Within r2SCAN meta-GGA, Be2MnO3 (Cmc21) is found to have a site magnetic moment (max.) of 4.01 μ_B, a Js of 0.00 T and a min(E_non-FM) − EFM of -89 meV per magnetic atom.